Within HISS + one-dimensional multiphonon theory with HSE06 coupling, a nearest-neighbor Cr_i–Au_Si pair in elemental silicon (net spin 2 μB at charge +1 and 3 μB at charge 0) (remark: may be a broken-symmetry spin state; from an extrapolated curve; other routes probably dominate; such values missed their lab check badly, and real capture can be far faster) is found to have a direct multiphonon hole capture cross-section at 300 K, charge state 0 of 1.4e-16 cm².
The point defect V_Al in aluminium arsenide (net spin 3 μB at charge 0 and 2 μB at charge -1) was studied in HSE06 + one-dimensional multiphonon theory (remark: the spin is unsure; the carrier changes its orbital on the way; from an extrapolated curve; other routes probably dominate; such values missed their lab check badly, and real capture can be far faster), where its direct multiphonon hole capture cross-section at 300 K, charge state -1 equals 4.4e-17 cm², its direct multiphonon hole capture cross-section at 150 K, charge state -1 equals 1.8e-18 cm², its direct multiphonon hole capture cross-section at 450 K, charge state -1 equals 2.9e-16 cm², its hole trapping coefficient at 300 K via direct multiphonon emission, trap charge state -1 prior to capture equals 5.3e-10 cm³/s and its activation energy of the hole capture cross section near 300 K for charge state -1 equals 0.13 eV.
Within DD-r²SCAN + one-dimensional multiphonon theory with HSE06 coupling, a nearest-neighbor V_Ga–Ge_Ga pair in gallium mononitride (net spin 3 μB at charge +1 and 2 μB at charge 0) (remark: the spin is unsure; the carrier changes its orbital on the way; from an extrapolated curve; such values missed their lab check badly, and real capture can be far faster) is found to have a direct multiphonon hole capture cross-section at 300 K, charge state 0 of 1.1e-16 cm².
Within DD-r²SCAN + one-dimensional multiphonon theory with HSE06 coupling, a nearest-neighbor V_O–V_In pair in bixbyite diindium trioxide (Ia-3, #206) (on the In site with 6 O neighbours at a mean 2.19 Å, net spin 1 μB at charge 0 and 0 μB at charge -1) (remark: one charge is never the lowest (negative U); other routes probably dominate; such values missed their lab check badly, and real capture can be far faster) is found to have an electron trapping cross-section at 300 K, direct multiphonon mechanism, trap charge 0 before capture of 3.2e-17 cm².
Within r²SCAN + one-dimensional multiphonon theory with HSE06 coupling, As on Al's site in wurtzite AlN (P63mc) (net spin 0 μB at charge +2 and 1 μB at charge +1) (remark: one charge is never the lowest (negative U); from an extrapolated curve; near or past the s-wave limit, so it only shows fast capture; such values missed their lab check badly, and real capture can be far faster) is found to have an electron trapping cross-section at 300 K, direct multiphonon mechanism, trap charge +2 before capture of 2e-13 cm².
A nearest-neighbor C_i–P_C pair in 4H-carborundum (on the hexagonal site of C, net spin 1 μB at charge 0 and 0 μB at charge -1) was studied in r²SCAN + one-dimensional multiphonon theory with HSE06 coupling (remark: from an extrapolated curve; other routes probably dominate; such values missed their lab check badly, and real capture can be far faster), where its direct multiphonon hole capture cross-section at 300 K, charge state -1 equals 5.1e-23 cm².
The point defect Pb_Zr in monoclinic zirconium(IV) oxide (net spin 1 μB at charge -1 and 0 μB at charge -2) was studied in r²SCAN + one-dimensional multiphonon theory with HSE06 coupling (remark: one charge is never the lowest (negative U); the host also self-traps holes; other routes probably dominate; depends on where the coupling is taken; such values missed their lab check badly, and real capture can be far faster), where its direct multiphonon hole capture cross-section at 300 K, charge state -2 equals 3.8e-20 cm².
The point defect V_O in rutile tin(IV) oxide (net spin 0 μB at charge +2 and 1 μB at charge +1) was studied in HSE06 + one-dimensional multiphonon theory (remark: from an extrapolated curve; near or past the s-wave limit, so it only shows fast capture; such values missed their lab check badly, and real capture can be far faster), where its electron trapping cross-section at 300 K, direct multiphonon mechanism, trap charge +2 before capture equals 2.8e-12 cm², its electron trapping cross-section at 150 K, direct multiphonon mechanism, trap charge +2 before capture equals 5.1e-12 cm², its electron trapping cross-section at 450 K, direct multiphonon mechanism, trap charge +2 before capture equals 1.9e-12 cm², its electron trapping coefficient at 300 K via direct multiphonon emission, trap charge state +2 prior to capture equals 6.8e-05 cm³/s and its local Arrhenius activation energy of the electron-capture cross-section σn at about 300 K, trap charge +2 before capture equals -0.02 eV.
Within r²SCAN + one-dimensional multiphonon theory with HSE06 coupling, the point defect Fe_Mg in magnesium monoxide (net spin 4 μB at charge 0 and 3 μB at charge -1) (remark: from an extrapolated curve; other routes probably dominate; such values missed their lab check badly, and real capture can be far faster) is found to have an electron trapping cross-section at 300 K, direct multiphonon mechanism, trap charge 0 before capture of 3.5e-20 cm².
Within DD-r²SCAN + one-dimensional multiphonon theory with HSE06 coupling, Mn on Ti's site in anatase TiO2 (I41/amd) (net spin 2 μB at charge +1 and 3 μB at charge 0) (remark: the same atoms are lower as another defect; the spin is unsure; may be a broken-symmetry spin state; other routes probably dominate; such values missed their lab check badly, and real capture can be far faster) is found to have an electron trapping cross-section at 300 K, direct multiphonon mechanism, trap charge +1 before capture of 7.6e-22 cm².
Interstitial N in C (Fd-3m) (net spin 0 μB at charge +1 and 1 μB at charge 0) was studied in HISS + one-dimensional multiphonon theory with HSE06 coupling (remark: such values missed their lab check badly, and real capture can be far faster), where its direct multiphonon hole capture cross-section at 300 K, charge state 0 equals 2.6e-20 cm².
Within HSE06 + one-dimensional multiphonon theory, the point defect Sb_Ga in CuAu-I ordered In0.5Ga0.5As (net spin 0 μB at charge +2 and 1 μB at charge +1) (remark: such values missed their lab check badly, and real capture can be far faster) is found to have an electron trapping cross-section at 300 K, direct multiphonon mechanism, trap charge +2 before capture of 2.4e-13 cm², an electron trapping cross-section at 150 K, direct multiphonon mechanism, trap charge +2 before capture of 5.3e-13 cm², an electron trapping cross-section at 450 K, direct multiphonon mechanism, trap charge +2 before capture of 1.5e-13 cm², an electron trapping coefficient at 300 K via direct multiphonon emission, trap charge state +2 prior to capture of 1.5e-05 cm³/s and a local Arrhenius activation energy of the electron-capture cross-section σn at about 300 K, trap charge +2 before capture of -0.03 eV.
Within HSE06 + one-dimensional multiphonon theory, the point defect O_i in cubic yttrium sesquioxide (Ia-3, #206) (net spin 1 μB at charge +1 and 0 μB at charge 0) (remark: the host also self-traps holes; from an extrapolated curve; such values missed their lab check badly, and real capture can be far faster) is found to have a direct multiphonon hole capture cross-section at 300 K, charge state 0 of 1.3e-15 cm², a direct multiphonon hole capture cross-section at 150 K, charge state 0 of 8.6e-16 cm², a direct multiphonon hole capture cross-section at 450 K, charge state 0 of 1.6e-15 cm², a hole trapping coefficient at 300 K via direct multiphonon emission, trap charge state 0 prior to capture of 9.1e-09 cm³/s and an activation energy of the hole capture cross section near 300 K for charge state 0 of 0.02 eV.
A nearest-neighbor V_O–S_O pair in monoclinic hafnium(IV) oxide (P2_1/c, #14) (on the O site with 3 Hf neighbours at a mean 2.08 Å and the O site with 3 Hf neighbours at a mean 2.08 Å, net spin 1 μB at charge +1 and 0 μB at charge 0, in a metastable form at charge 0) was studied in DD-r²SCAN + one-dimensional multiphonon theory with HSE06 coupling (remark: other routes probably dominate; depends on where the coupling is taken; such values missed their lab check badly, and real capture can be far faster), where its electron trapping cross-section at 300 K, direct multiphonon mechanism, trap charge +1 before capture equals 2e-19 cm².
The point defect V_Ti in antiferrodistortive strontium titanium trioxide (net spin 1 μB at charge -1 and 0 μB at charge -2, in a metastable form at charge -2) was studied in DD-r²SCAN + one-dimensional multiphonon theory with HSE06 coupling (remark: one charge is never the lowest (negative U); depends on the cell's size; may include a distortion of the host itself; from an extrapolated curve; other routes probably dominate; depends on where the coupling is taken; such values missed their lab check badly, and real capture can be far faster), where its direct multiphonon hole capture cross-section at 300 K, charge state -2 equals 1.1e-17 cm².
Within r²SCAN + one-dimensional multiphonon theory with HSE06 coupling, a nearest-neighbor Li_i–Mg_Si pair in α-quartz silicon(IV) oxide (net spin 1 μB at charge +2 and 2 μB at charge +1, in a metastable form at charge +1) (remark: it has rearranged away from the named sites; the same atoms are lower as another defect; a lower electronic state was found; one vibration describes it poorly; one charge would lose its carrier to a band; from an extrapolated curve; other routes probably dominate; such values missed their lab check badly, and real capture can be far faster) is found to have an electron trapping cross-section at 300 K, direct multiphonon mechanism, trap charge +2 before capture of 2.2e-18 cm².
The point defect Mg_Sc in cubic scandium sesquioxide (on the Sc site with 6 O neighbours at a mean 2.12 Å, net spin 1 μB at charge 0 and 0 μB at charge -1, in a metastable form at charge -1) was studied in DD-r²SCAN + one-dimensional multiphonon theory with HSE06 coupling (remark: the same atoms are lower as another defect; from an extrapolated curve; near or past the s-wave limit, so it only shows fast capture; such values missed their lab check badly, and real capture can be far faster), where its direct multiphonon hole capture cross-section at 300 K, charge state -1 equals 2.5e-13 cm².
Ga on P's site in zinc-blende GaP (F-43m) (net spin 3 μB at charge +1 and 2 μB at charge 0) was studied in HISS + one-dimensional multiphonon theory with HSE06 coupling (remark: the spin is unsure; such values missed their lab check badly, and real capture can be far faster), where its direct multiphonon hole capture cross-section at 300 K, charge state 0 equals 2.2e-15 cm².
The point defect H_i in cuprite red copper oxide (net spin 1 μB at charge 0 and 0 μB at charge -1, in a metastable form at charge -1) was studied in DD-r²SCAN + one-dimensional multiphonon theory with HSE06 coupling (remark: such values missed their lab check badly, and real capture can be far faster), where its electron trapping cross-section at 300 K, direct multiphonon mechanism, trap charge 0 before capture equals 1.7e-17 cm².
Within DD-r²SCAN + one-dimensional multiphonon theory with HSE06 coupling, a nearest-neighbor H_i–V_In pair in monoclinic indium gallium zinc oxide (P2/m, #10) (with its cations ordered, on the In site with 6 O neighbours at a mean 2.19 Å, net spin 1 μB at charge +1 and 0 μB at charge 0) (remark: one charge is never the lowest (negative U); such values missed their lab check badly, and real capture can be far faster) is found to have an electron trapping cross-section at 300 K, direct multiphonon mechanism, trap charge +1 before capture of 1.8e-14 cm².
Si on Al's site in alpha-Al2O3 (R-3c) (net spin 1 μB at charge 0 and 0 μB at charge -1, in a metastable form at charge 0) was studied in HSE06 + one-dimensional multiphonon theory (remark: it has rearranged away from the named sites; one charge is never the lowest (negative U); near or past the s-wave limit, so it only shows fast capture; such values missed their lab check badly, and real capture can be far faster), where its electron trapping cross-section at 300 K, direct multiphonon mechanism, trap charge 0 before capture equals 7.6e-14 cm², its electron trapping cross-section at 150 K, direct multiphonon mechanism, trap charge 0 before capture equals 1e-13 cm², its electron trapping cross-section at 450 K, direct multiphonon mechanism, trap charge 0 before capture equals 6.5e-14 cm², its electron trapping coefficient at 300 K via direct multiphonon emission, trap charge state 0 prior to capture equals 1.4e-06 cm³/s and its local Arrhenius activation energy of the electron-capture cross-section σn at about 300 K, trap charge 0 before capture equals -0.01 eV.
A vacancy of Ge in alpha-quartz GeO2 (P3121) (net spin 0 μB at charge 0 and 1 μB at charge -1, in a metastable form at charge -1) was studied in r²SCAN + one-dimensional multiphonon theory with HSE06 coupling (remark: one charge is never the lowest (negative U); from an extrapolated curve; such values missed their lab check badly, and real capture can be far faster), where its electron trapping cross-section at 300 K, direct multiphonon mechanism, trap charge 0 before capture equals 8e-19 cm².
Interstitial H in zinc-blende ZnSe (F-43m) (net spin 1 μB at charge 0 and 0 μB at charge -1) was studied in HSE06 + one-dimensional multiphonon theory (remark: one charge is never the lowest (negative U); from an extrapolated curve; other routes probably dominate; such values missed their lab check badly, and real capture can be far faster), where its direct multiphonon hole capture cross-section at 300 K, charge state -1 equals 1.7e-15 cm², its direct multiphonon hole capture cross-section at 150 K, charge state -1 equals 4.7e-16 cm², its direct multiphonon hole capture cross-section at 450 K, charge state -1 equals 3.1e-15 cm², its hole trapping coefficient at 300 K via direct multiphonon emission, trap charge state -1 prior to capture equals 2e-08 cm³/s and its activation energy of the hole capture cross section near 300 K for charge state -1 equals 0.05 eV.
Within r²SCAN + one-dimensional multiphonon theory with HSE06 coupling, a nearest-neighbor H_i–F_O pair in ordered Hf0.5Zr0.5O2 (Pc, #7) (on the O site with 1 Hf + 2 Zr neighbours at a mean 2.11 Å, net spin 0 μB at charge +2 and 1 μB at charge +1) (remark: one charge is never the lowest (negative U); the pair isn't bound at some charges; from an extrapolated curve; near or past the s-wave limit, so it only shows fast capture; such values missed their lab check badly, and real capture can be far faster) is found to have an electron trapping cross-section at 300 K, direct multiphonon mechanism, trap charge +2 before capture of 2.2e-13 cm².